Simulation summary

formula  space group  case  method  remark  result
Na₃PS₂Se₂  #9  Cc-type ordering  LAK  doubtful: the cells may differ in a second way, such as a distortion that only some of them made, so their differences needn't come from the stated change  me* 0.59 m₀
4H-BaMn₂O₆Sr  -  biaxially strained by +3% in the (0001) plane, cell otherwise fixed  PBEsol  not the ground state; doubtful  strain energy 19.41 meV atom⁻¹
HfO₈Ti₂Zr  #35  -  PBE0  -  calculated Eg^dir 4.655 eV
Cd₂GeO₆Sn  #146  biaxially strained by +1% in the (0001) plane, cell otherwise fixed  PBE+D3+SOC  -  direction-averaged hole mass mh (harmonic mean) 2.124 m₀
3C-SiC  F-43m  -  PET-MAD-S 1.6 (machine-learned potential)  -  structural energy difference relative to the Cm form -297.4 meV atom⁻¹
O₈V₃W  #65  -  PBEsol  -  DOS within ~0.4 eV of EF 0.471 states/eV per atom; spin polarization near EF 72.58 %; largest local spin magnetic moment μ_spin 1.538 Bohr magnetons
iron diboride (FeB₂)  #62  -  PBEsol  -  minimum optical phonon frequency ω_min at the Γ point (imaginary modes negative) 252.0 cm-1
CaO₆Ru₂Sr  #44  under uniaxial strain of +1.5% in the [100] direction, other dimensions fixed  PBEsol  -  magnetization M 0.37 Bohr magnetons per atom
NbO₃Sr  #74  -  PBEsol  -  DOS at EF 0.269 states/eV per atom
I₂NaTl  #123  -  PBE  doubtful  me* 0.46 m₀
CuMgS₂  #115  -  LDA  without LO-TO splitting  ω_max(Γ) 363 cm-1
GeS₄SbY  #119  -  MACE-MPA-0 (machine-learned potential)  without LO-TO splitting  ω_max(Γ) 241 cm-1